hybrid DFT (HSE06) gives an O vacancy with added S near the interface of amorphous HfO2 on amorphous In2O3 (2.0 Å into the amorphous HfO2 from interface 1) (remark: one site in one model; a lower state of another sort isn't counted; a lower structure may be missing; includes a wider rearrangement of the stack; not checked against measurements) a binding energy of S relative to a free S atom (positive if bound), Fermi level at the VBM of amorphous In2O3 of 10.54 eV and a sulfur binding energy (positive when bound, relative to the free atom) for a midgap Fermi level in amorphous In2O3 of 6.47 eV. DFT (r2SCAN) gives an O vacancy with added S near the interface of amorphous Al2O3 on β-Ga2O3(-201) (1.1 Å into the amorphous Al2O3 from interface 1) (remark: one site in one model; not checked against measurements) a sulfur binding energy (positive when bound, relative to the free atom) for a charge-conserving reaction at q = +1 of 3.74 eV, a sulfur binding energy (positive when bound, relative to the free atom) for a charge-conserving reaction at q = 0 of 5.35 eV and a binding energy (positive if bound) relative to a free S atom (Fermi level at the CBM of β-Ga2O3) of 5.35 eV.